Simulation summary

## YPd2O4 in I41/a, (001) surface, ending in half a plane of Pd over 2 O
DFT-r2SCAN results
direction-averaged surface stress (tensile positive): -0.7 N/m

## CaHgPb(10-10) slab in P6₃/mmc, terminated by HgPb over 2 Ca
DFT-r2SCAN results
direction-averaged surface stress (tensile positive): 2.1 N/m

## C₂₄H₃₂CuN₄O₆(1 1 1) slab in P-1, terminated by H over half a layer of H, C (out of CH), C (out of CH), H, half a layer of C, C, H, H (out of CH), H (out of CH), C, CO, half a layer of H and C₂H₃ON
r²SCAN+rVV10 results
direction-averaged surface stress (tensile positive): 0.1 N/m

## In₅LaPd(1 0 0) slab in P4/mmm, terminated by half a layer of In over LaPdIn₂
DFT-r2SCAN results
direction-averaged surface stress (tensile positive): 0.8 N/m

## BeHg₂Te₃(0 1 0) slab in Cmc2₁, terminated by Te over Be
r²SCAN+rVV10 results
direction-averaged surface stress (tensile positive): 0.1 N/m

## ordered SnTe₀.₂Se₀.₈(1 0 0) slab in I4, terminated by Se over Sn
r²SCAN+rVV10 results
direction-averaged surface stress (tensile positive): -0.4 N/m

## ordered Hf₀.₁₂₅Ti₀.₈₇₅N(1 1 0) slab in Fm-3m, terminated by half a layer of Ti₄N₄ over HfTi₃N₄
DFT-r2SCAN results
direction-averaged surface stress (tensile positive): 0.1 N/m

## CaAg2F6 in P-1, (1-10) surface, ending in F over F, F and CaAg2
r²SCAN+rVV10 results
direction-averaged surface stress (tensile positive): 1.0 N/m

## B₆Mg₂Mo(10-10) slab in P6/mmm, terminated by MgB₂ over MoB₂
DFT-r2SCAN results
direction-averaged surface stress (tensile positive): 0.7 N/m

## Al₄In₃Sr₁₁(1 1 0) slab in Fm-3m, terminated by 2 In over 2 Sr and 5 Sr
DFT-r2SCAN results
direction-averaged surface stress (tensile positive): 0.4 N/m

## orthorhombic platinum monosilicide(0 0 1) slab, terminated by Si over Pt
DFT-r2SCAN results
direction-averaged surface stress (tensile positive): 2.0 N/m

## ThZn₄(0 0 1) slab in I4/mmm, terminated by half a layer of Zn over Zn
DFT-r2SCAN results
direction-averaged surface stress (tensile positive): 0.7 N/m